{"compound": "tetragonal cesium hexachlorotungstate(IV)", "space_group": "#139", "method": "r2SCAN+rVV10", "mass per unit volume [g/cm^3]": 4.17, "energy relative to competing phases [meV/atom]": -55, "cohesive energy (E_coh) [eV per atom]": 3.76}
{"compound": "tetragonal PdIrLu2", "space_group": "#123", "method": "r2SCAN meta-GGA", "mass per unit volume [g/cm^3]": 13.98, "energy relative to competing phases [meV/atom]": 33, "cohesive energy (E_coh) [eV per atom]": 5.96, "D(E_F) [per eV per atom]": 0.51}
{"compound": "trigonal magnesium antimonate", "space_group": "#162", "method": "r2SCAN+rVV10", "mass per unit volume [g/cm^3]": 5.82, "energy relative to competing phases [meV/atom]": 76, "cohesive energy (E_coh) [eV per atom]": 4.67, "measured": "MgSb2O6 (bystromite, P42/mnm): density = 5.7 g/cm³"}
{"compound": "tetragonal Co2NbSi2", "space_group": "#139", "method": "r2SCAN meta-GGA", "mass per unit volume [g/cm^3]": 7.05, "energy relative to competing phases [meV/atom]": 121, "cohesive energy (E_coh) [eV per atom]": 5.53, "D(E_F) [per eV per atom]": 0.43}
{"compound": "rhombohedral titanium(IV) selenide", "space_group": "#166", "method": "r2SCAN meta-GGA", "mass per unit volume [g/cm^3]": 4.45, "energy relative to competing phases [meV/atom]": 14, "cohesive energy (E_coh) [eV per atom]": 4.53, "D(E_F) [per eV per atom]": 0.17, "measured": "TiSe2 (P-3m1): cohesive energy = 4.49 eV per atom (heats of formation); TiSe2 (hexagonal, P-3m1): density = 5.26 g/cm³"}
{"compound": "tetragonal PaPrB4C4", "space_group": "#83", "method": "r2SCAN meta-GGA", "mass per unit volume [g/cm^3]": 7.13, "energy relative to competing phases [meV/atom]": 71, "D(E_F) [per eV per atom]": 0.24}
{"compound": "monoclinic BiAgSbAs5P8", "space_group": "#11", "method": "r2SCAN meta-GGA", "mass per unit volume [g/cm^3]": 4.22, "energy relative to competing phases [meV/atom]": 21, "cohesive energy (E_coh) [eV per atom]": 3.08}
{"compound": "MgBi", "space_group": "P4/nmm", "method": "r2SCAN meta-GGA", "mass per unit volume [g/cm^3]": 7.17, "energy relative to competing phases [meV/atom]": 197, "cohesive energy (E_coh) [eV per atom]": 2.07, "D(E_F) [per eV per atom]": 0.51}
{"compound": "rhombohedral ScCsTe2", "space_group": "#166", "method": "r2SCAN+rVV10", "mass per unit volume [g/cm^3]": 5.07, "cohesive energy (E_coh) [eV per atom]": 3.98}
{"compound": "hexagonal Ni2La2Te", "space_group": "#187", "method": "r2SCAN meta-GGA", "mass per unit volume [g/cm^3]": 6.86, "energy relative to competing phases [meV/atom]": 41, "cohesive energy (E_coh) [eV per atom]": 4.75, "D(E_F) [per eV per atom]": 0.96}
{"compound": "orthorhombic WNb", "space_group": "#65", "method": "r2SCAN meta-GGA", "mass per unit volume [g/cm^3]": 13.63, "energy relative to competing phases [meV/atom]": 34, "cohesive energy (E_coh) [eV per atom]": 7.22, "D(E_F) [per eV per atom]": 0.64}
{"compound": "tetragonal AuZnAgI4", "space_group": "#82", "method": "r2SCAN meta-GGA", "mass per unit volume [g/cm^3]": 5.91, "cohesive energy (E_coh) [eV per atom]": 2.19}
{"compound": "orthorhombic PtLiSb", "space_group": "#62", "method": "r2SCAN meta-GGA", "mass per unit volume [g/cm^3]": 9.61, "energy relative to competing phases [meV/atom]": 39, "cohesive energy (E_coh) [eV per atom]": 3.90, "D(E_F) [per eV per atom]": 0.30}
{"compound": "rhombohedral barium tellurite", "space_group": "#161", "method": "optB86b-vdW", "mass per unit volume [g/cm^3]": 6.02, "energy relative to competing phases [meV/atom]": 22}
{"compound": "trigonal Y3C2", "space_group": "#164", "method": "r2SCAN+rVV10", "mass per unit volume [g/cm^3]": 4.60, "energy relative to competing phases [meV/atom]": 13, "cohesive energy (E_coh) [eV per atom]": 6.12, "D(E_F) [per eV per atom]": 0.35}
{"compound": "CsCd4P3", "space_group": "P4/mmm", "method": "r2SCAN meta-GGA", "mass per unit volume [g/cm^3]": 5.32, "energy relative to competing phases [meV/atom]": -1, "cohesive energy (E_coh) [eV per atom]": 2.19}
{"compound": "tetragonal TlKCl2", "space_group": "#123", "method": "r2SCAN+rVV10", "mass per unit volume [g/cm^3]": 4.89, "energy relative to competing phases [meV/atom]": 17, "cohesive energy (E_coh) [eV per atom]": 3.21}
{"compound": "AlAsO3", "space_group": "R-3", "method": "r2SCAN+rVV10", "mass per unit volume [g/cm^3]": 4.04, "energy relative to competing phases [meV/atom]": 0, "cohesive energy (E_coh) [eV per atom]": 5.41}
{"compound": "tetragonal Pd2SrGe2", "space_group": "#139", "method": "r2SCAN meta-GGA", "mass per unit volume [g/cm^3]": 7.44, "cohesive energy (E_coh) [eV per atom]": 4.28, "D(E_F) [per eV per atom]": 0.533}
{"compound": "Li3In3Mo2O12", "space_group": "R3", "method": "r2SCAN meta-GGA", "mass per unit volume [g/cm^3]": 5.59, "energy relative to competing phases [meV/atom]": 98, "cohesive energy (E_coh) [eV per atom]": 4.89}
{"compound": "hexagonal TiHfB4", "space_group": "#191", "method": "r2SCAN meta-GGA", "mass per unit volume [g/cm^3]": 8.11, "energy relative to competing phases [meV/atom]": 12, "cohesive energy (E_coh) [eV per atom]": 7.05, "D(E_F) [per eV per atom]": 0.11}
{"compound": "hexagonal SnIr3Mg2", "space_group": "#194", "method": "r2SCAN meta-GGA", "mass per unit volume [g/cm^3]": 11.83, "energy relative to competing phases [meV/atom]": 154, "cohesive energy (E_coh) [eV per atom]": 4.95, "D(E_F) [per eV per atom]": 0.73}
{"compound": "tetragonal AlZn2SiP4", "space_group": "#121", "method": "r2SCAN meta-GGA", "mass per unit volume [g/cm^3]": 3.29, "energy relative to competing phases [meV/atom]": 87, "cohesive energy (E_coh) [eV per atom]": 3.47, "D(E_F) [per eV per atom]": 0.38}
{"compound": "o-phosphoric anhydride", "method": "r2SCAN meta-GGA", "mass per unit volume [g/cm^3]": 2.66, "energy relative to competing phases [meV/atom]": 7, "cohesive energy (E_coh) [eV per atom]": 5.11, "measured": "density = 2.7 g/cm³ (orthorhombic); P4O10 (phase not stated): cohesive energy = 6734.3 kJ/mol (enthalpy of atomisation at 298.15 K)"}